Computed values

Mo(110)-(2×1) with 0.5 ML of O in threefold hollow sites, surface Mo atom (bonded to O and 10 Mo, and to C of the adsorbate; 1.0 Å below the adsorbate-free surface's top heavy atom) beside reacted ZnEt2 (split into C2H5Zn (on Mo) and C2H5 (on Mo)), coverage 0.89 per nm² by r2SCAN on r2SCAN+rVV10 geometries (remark: other products may be lower) -> Bader charge of Mo (ground state) 0.60 e, Bader charge of Mo (with the core hole, counting its charge) 0.14 e